* BaCdTi2O6 in No. 225: HSE06 (remark: without LO-TO splitting) highest optical phonon frequency at Γ 839 cm⁻¹
* Mg2NbO2F3 in No. 62: r2SCAN mean atomic volume 11.1 Å³ per atom